At the PBEsol level, the band of the bend of SiH bonded to three Si (the lower in wavenumber of 2 such; 7 modes per cell) at the reacting site after the step Si-H* + Ir(acac)3 → Si-Ir(acac)2* + Hacac on H-saturated Si(100)-2×1 (two H per dimer, one on each Si) (1.2 nm² cell) (remark: not checked against measurements; the product may have lower forms) shows an I_IR per cell (E ⊥ surface) of 0.8 km/mol.

According to r²SCAN+rVV10, the band of the C-C stretch of CH bonded to two C and Zr (mixed with the bend of CH bonded to two C and Zr; the higher in wavenumber of 2 such; 2 modes per cell) at the reacting site after the step O-SiMe3* + ZrCp(NMe2)3 → O-Zr(C5H5)(NMe2)2* + SiMe3(NMe2) (earlier: SiMe3(NMe2) binds at O-H and loses NMe2 as HNMe2) on α-cristobalite SiO2(101) with 4.9 single silanols per nm² (1.6 nm² cell) (remark: not checked against measurements; the product may have lower forms) has an I_IR per cell (E ⊥ surface) of 0.1 km/mol.

At the rev-vdW-DF2 level, the band of the C-H stretch of CH bonded to two C and Ru (10 modes per cell) at the reacting site after the step RuCp2 → Ru(C5H5)* + C5H5* on ruthenium(0001) carrying a quarter monolayer of oxygen in hcp hollows, (2×2) (1.0 nm² cell) (remark: not checked against measurements; another conformer than in r2SCAN+rVV10; the product may have lower forms) shows an I_IR per cell (E ⊥ surface) of 2.4 km/mol.

At the rev-vdW-DF2 level, the band of the Si-C stretch of CH3 bonded to two Si (one mode per cell) at the reacting site after the step SiMe3(NMe2) → SiMe3* + NMe2* on bare (0001)-oriented β-Si₃N₄ surface (1.5 nm² cell) (remark: not checked against measurements; the product may have lower forms; less sure, as it couples to atoms that were held) shows an I_IR per cell (E ⊥ surface) of 0.0 km/mol.

According to rev-vdW-DF2, the band of the rock of CH3 bonded to Mo and Si (the 3rd highest in wavenumber of 3 such; one mode per cell) at the reacting site after the step SiHMe3 → SiMe3* + H* on clean Mo(110) (1.1 nm² cell) (remark: not checked against measurements; the product may have lower forms) has an I_IR per cell (E ⊥ surface) of 0.0 km/mol.

At the PBEsol level, the band of the bend of GeH bonded to Ge and two Si (2 modes per cell) at the reacting site before the step Si-H* + HfCl4 → Si-HfCl3* + HCl on H:Si₀.₅Ge₀.₅(100)-2×1 with both atoms of every dimer singly H-terminated (1.2 nm² cell) (remark: not checked against measurements; one random arrangement of the alloy) shows an I_IR per cell (E ⊥ surface) of 0.2 km/mol.

At the rev-vdW-DF2 level, the band of the O-H stretch of OH bonded to Ga and In (one mode per cell) at the reacting site after the step O-SiH2(NEt2)* + H2O → O-SiH2(OH)* + HNEt2 (earlier: SiH2(NEt2)2 binds at O-H and loses NEt2 as HNEt2) on amorphous InGaZnO4 with 6.9 OH per nm² (1.2 nm² cell) (remark: not checked against measurements; one small patch, and a learned potential made the glass; the product may have lower forms) shows an I_IR per cell (E ⊥ surface) of 28 km/mol.

At the rev-vdW-DF2 level, the band of the antisymmetric Al-N stretch of N bonded to two Al and two C (mixed with the skeletal bend at N bonded to two Al and two C; one mode per cell) at the reacting site before the step SiMe3* → SiMe2* + Me* (earlier: SiMe3(NMe2) dissociates at its bond to NMe2) on clean Al(111) (1.1 nm² cell) (remark: not checked against measurements) shows an I_IR per cell (E ⊥ surface) of 0.9 km/mol.

According to r²SCAN+rVV10, the band of the bend of OH bonded to two Hf (mixed with the Hf-O stretch of OH bonded to two Hf; symmetric Hf-O stretch of OH bonded to two Hf; the 6th highest in wavenumber of 7 such; one mode per cell) at the reacting site after the step O-HfCl3* + H2O → O-HfCl2(OH)* + HCl (earlier: HfCl4 binds at O-H and loses Cl as HCl) on amorphous HfO2 with 6.7 OH per nm² (1.2 nm² cell) (remark: not checked against measurements; one small patch, and a learned potential made the glass; the product may have lower forms) has an I_IR per cell (E ⊥ surface) of 4.5 km/mol.

According to rev-vdW-DF2, the band of the antisymmetric deformation of CH3 bonded to Al and Ir (the lower in wavenumber of 2 such; one mode per cell) at the reacting site before the step Cl* + AlMe2* → AlMe2Cl (earlier: AlMe2Cl monomer dissociates at its bond to Cl) on clean Ir(111) (1.0 nm² cell) (remark: not checked against measurements) has an I_IR per cell (E ⊥ surface) of 0.0 km/mol.